Simulation summary

According to a collision-limit estimate on PBE0-D3(BJ), the gas-phase reaction SnF4(OH2) → SnF4 + H2O (remark: not checked against measurements) has a log10 of an upper bound on the high-pressure rate constant in s⁻¹ (200 °C) of 9.1, a log10 of an upper bound on the high-pressure rate constant in s⁻¹ (300 °C) of 10.3 and a log10 of an upper bound on the high-pressure rate constant in s⁻¹ (400 °C) of 11.2.
At the a collision-limit estimate on PBE0-D3(BJ) level, the gas-phase reaction GeH2Et2 → GeH2Et + Et (remark: not checked against measurements) shows a log10 of an upper bound on the high-pressure rate constant in s⁻¹ (200 °C) of -13.1, a log10 of an upper bound on the high-pressure rate constant in s⁻¹ (300 °C) of -7.3 and a log10 of an upper bound on the high-pressure rate constant in s⁻¹ (400 °C) of -3.2.
According to a collision-limit estimate on ωB97M-V//PBE0-D3(BJ), the gas-phase reaction Ga(hfac) → Ga + hfac (hfac: hexafluoroacetylacetonato) (remark: not checked against measurements) has a log10 of an upper bound on the high-pressure rate constant in s⁻¹ (200 °C) of -31.3, a log10 of an upper bound on the high-pressure rate constant in s⁻¹ (300 °C) of -22.8 and a log10 of an upper bound on the high-pressure rate constant in s⁻¹ (400 °C) of -16.8.
According to a collision-limit estimate on ωB97M-V//PBE0-D3(BJ), the gas-phase reaction WEt5 → WEt4 + Et (remark: not checked against measurements) has a log10 of an upper bound on the high-pressure rate constant in s⁻¹ (200 °C) of 3.4, a log10 of an upper bound on the high-pressure rate constant in s⁻¹ (300 °C) of 6.3 and a log10 of an upper bound on the high-pressure rate constant in s⁻¹ (400 °C) of 8.3.
According to a collision-limit estimate on ωB97M-V//PBE0-D3(BJ), the gas-phase reaction MgCp(NCO) → MgCp + NCO (remark: not checked against measurements) has a log10 of an upper bound on the high-pressure rate constant in s⁻¹ (200 °C) of -34.5, a log10 of an upper bound on the high-pressure rate constant in s⁻¹ (300 °C) of -25.3 and a log10 of an upper bound on the high-pressure rate constant in s⁻¹ (400 °C) of -18.8.
According to a collision-limit estimate on ωB97M(2)//PBE0-D3(BJ), the gas-phase reaction Zr(nPr)Cl3 → ZrCl3 + nPr (remark: not checked against measurements) has a log10 of an upper bound on the high-pressure rate constant in s⁻¹ (200 °C) of -11.8, a log10 of an upper bound on the high-pressure rate constant in s⁻¹ (300 °C) of -6.4 and a log10 of an upper bound on the high-pressure rate constant in s⁻¹ (400 °C) of -2.6.
At the a collision-limit estimate on CCSD(T)//PBE0-D3(BJ) level, the gas-phase reaction TiCl4(thf) → TiCl4 + THF (thf: tetrahydrofuran) (remark: not checked against measurements) shows a log10 of an upper bound on the high-pressure rate constant in s⁻¹ (200 °C) of 11.5 and a log10 of an upper bound on the high-pressure rate constant in s⁻¹ (300 °C) of 12.7.
At the a collision-limit estimate on PBE0-D3(BJ) level, the gas-phase reaction TeH(OH) → TeH + OH (remark: not checked against measurements; spin-orbit coupling is treated only roughly) shows a log10 of an upper bound on the high-pressure rate constant in s⁻¹ (200 °C) of -10.3, a log10 of an upper bound on the high-pressure rate constant in s⁻¹ (300 °C) of -5.6 and a log10 of an upper bound on the high-pressure rate constant in s⁻¹ (400 °C) of -2.4.
According to a collision-limit estimate on r2SCAN-D4//PBE0-D3(BJ), the gas-phase reaction Mo(NEtMe)6 → Mo(NEtMe)5 + NEtMe (remark: not checked against measurements; the functionals disagree widely) has a log10 of an upper bound on the high-pressure rate constant in s⁻¹ (200 °C) of 5.8, a log10 of an upper bound on the high-pressure rate constant in s⁻¹ (300 °C) of 8.7 and a log10 of an upper bound on the high-pressure rate constant in s⁻¹ (400 °C) of 10.6.
At the a collision-limit estimate on ωB97M-V//PBE0-D3(BJ) level, the gas-phase reaction Ti(OMe)3(OEt) → Ti(OMe)2(OEt) + OMe (remark: not checked against measurements; unsure, as CCSD(T) disagrees) shows a log10 of an upper bound on the high-pressure rate constant in s⁻¹ (200 °C) of -21.2, a log10 of an upper bound on the high-pressure rate constant in s⁻¹ (300 °C) of -13.9 and a log10 of an upper bound on the high-pressure rate constant in s⁻¹ (400 °C) of -8.9.
At the a collision-limit estimate on CCSD(T)//PBE0-D3(BJ) level, the gas-phase reaction Mn(SiH3)(CO)5 → Mn(CO)5 + SiH3 (remark: not checked against measurements; a large T1 diagnostic) shows a log10 of an upper bound on the high-pressure rate constant in s⁻¹ (200 °C) of -11.8, a log10 of an upper bound on the high-pressure rate constant in s⁻¹ (300 °C) of -6.6 and a log10 of an upper bound on the high-pressure rate constant in s⁻¹ (400 °C) of -3.0.
At the a collision-limit estimate on ωB97M-V//PBE0-D3(BJ) level, the gas-phase reaction GaCl2(NEt2) → GaCl(NEt2) + Cl (remark: not checked against measurements) shows a log10 of an upper bound on the high-pressure rate constant in s⁻¹ (200 °C) of -29.3, a log10 of an upper bound on the high-pressure rate constant in s⁻¹ (300 °C) of -21.1 and a log10 of an upper bound on the high-pressure rate constant in s⁻¹ (400 °C) of -15.4.
According to a collision-limit estimate on ωB97M-V//PBE0-D3(BJ), the gas-phase reaction SeI → Se + I (remark: not checked against measurements; spin-orbit coupling is treated only roughly) has a log10 of an upper bound on the high-pressure rate constant in s⁻¹ (200 °C) of -4.9, a log10 of an upper bound on the high-pressure rate constant in s⁻¹ (300 °C) of -1.5 and a log10 of an upper bound on the high-pressure rate constant in s⁻¹ (400 °C) of 0.9.
At the a collision-limit estimate on CCSD(T)//PBE0-D3(BJ) level, the gas-phase reaction IrCp(CO)(NH3) → IrCp(NH3) + CO (remark: not checked against measurements) shows a log10 of an upper bound on the high-pressure rate constant in s⁻¹ (200 °C) of -10.9, a log10 of an upper bound on the high-pressure rate constant in s⁻¹ (300 °C) of -5.7 and a log10 of an upper bound on the high-pressure rate constant in s⁻¹ (400 °C) of -2.1.
At the a collision-limit estimate on ωB97M(2)//PBE0-D3(BJ) level, the gas-phase reaction Ti(NMe2)(OH)3 → Ti(OH)3 + NMe2 (remark: not checked against measurements) shows a log10 of an upper bound on the high-pressure rate constant in s⁻¹ (200 °C) of -13.8, a log10 of an upper bound on the high-pressure rate constant in s⁻¹ (300 °C) of -8.1 and a log10 of an upper bound on the high-pressure rate constant in s⁻¹ (400 °C) of -4.1.
According to a collision-limit estimate on ωB97M-V//PBE0-D3(BJ), the gas-phase reaction SnF4(py) → SnF4 + pyridine (py: pyridine) (remark: not checked against measurements) has a log10 of an upper bound on the high-pressure rate constant in s⁻¹ (200 °C) of 4.1, a log10 of an upper bound on the high-pressure rate constant in s⁻¹ (300 °C) of 6.5 and a log10 of an upper bound on the high-pressure rate constant in s⁻¹ (400 °C) of 8.2.
According to a collision-limit estimate on CCSD(T)//PBE0-D3(BJ), the gas-phase reaction B(SiH3)3 → B(SiH3)2 + SiH3 (remark: not checked against measurements) has a log10 of an upper bound on the high-pressure rate constant in s⁻¹ (200 °C) of -19.2, a log10 of an upper bound on the high-pressure rate constant in s⁻¹ (300 °C) of -12.7 and a log10 of an upper bound on the high-pressure rate constant in s⁻¹ (400 °C) of -8.2.
According to a collision-limit estimate on CCSD(T)//PBE0-D3(BJ), the gas-phase reaction ZrF2(OH)2 → ZrF2(OH) + OH (remark: not checked against measurements) has a log10 of an upper bound on the high-pressure rate constant in s⁻¹ (200 °C) of -41.4, a log10 of an upper bound on the high-pressure rate constant in s⁻¹ (300 °C) of -31.2 and a log10 of an upper bound on the high-pressure rate constant in s⁻¹ (400 °C) of -24.1.
According to a collision-limit estimate on ωB97M-V//PBE0-D3(BJ), the gas-phase reaction Si(NMe2)3(O2CH) → Si(NMe2)3 + O2CH (remark: not checked against measurements) has a log10 of an upper bound on the high-pressure rate constant in s⁻¹ (200 °C) of -39.8, a log10 of an upper bound on the high-pressure rate constant in s⁻¹ (300 °C) of -29.3 and a log10 of an upper bound on the high-pressure rate constant in s⁻¹ (400 °C) of -22.0.
According to a collision-limit estimate on PBE0-D3(BJ), the gas-phase reaction Ge(SiH3)4 → Ge(SiH3)3 + SiH3 (remark: not checked against measurements) has a log10 of an upper bound on the high-pressure rate constant in s⁻¹ (200 °C) of -12.2, a log10 of an upper bound on the high-pressure rate constant in s⁻¹ (300 °C) of -6.8 and a log10 of an upper bound on the high-pressure rate constant in s⁻¹ (400 °C) of -2.9.
According to a collision-limit estimate on r2SCAN-D4//PBE0-D3(BJ), the gas-phase reaction [Ga(OiPr)]2 → 2 Ga(OiPr) (remark: not checked against measurements) has a log10 of an upper bound on the high-pressure rate constant in s⁻¹ (200 °C) of 6.2, a log10 of an upper bound on the high-pressure rate constant in s⁻¹ (300 °C) of 8.6 and a log10 of an upper bound on the high-pressure rate constant in s⁻¹ (400 °C) of 10.2.
At the a collision-limit estimate on CCSD(T)//PBE0-D3(BJ) level, the gas-phase reaction BiCl2(SH) → BiCl2 + SH (remark: not checked against measurements) shows a log10 of an upper bound on the high-pressure rate constant in s⁻¹ (200 °C) of -7.0, a log10 of an upper bound on the high-pressure rate constant in s⁻¹ (300 °C) of -2.7 and a log10 of an upper bound on the high-pressure rate constant in s⁻¹ (400 °C) of 0.2.
At the a collision-limit estimate on CCSD(T)//PBE0-D3(BJ) level, the gas-phase reaction NbCl4(OMe) → NbCl4 + OMe (remark: not checked against measurements) shows a log10 of an upper bound on the high-pressure rate constant in s⁻¹ (200 °C) of -17.4, a log10 of an upper bound on the high-pressure rate constant in s⁻¹ (300 °C) of -11.1 and a log10 of an upper bound on the high-pressure rate constant in s⁻¹ (400 °C) of -6.7.
At the a collision-limit estimate on r2SCAN-D4//PBE0-D3(BJ) level, the gas-phase reaction [Li(NEt2)]2 → 2 Li(NEt2) (remark: not checked against measurements) shows a log10 of an upper bound on the high-pressure rate constant in s⁻¹ (200 °C) of -3.9, a log10 of an upper bound on the high-pressure rate constant in s⁻¹ (300 °C) of 0.0 and a log10 of an upper bound on the high-pressure rate constant in s⁻¹ (400 °C) of 2.8.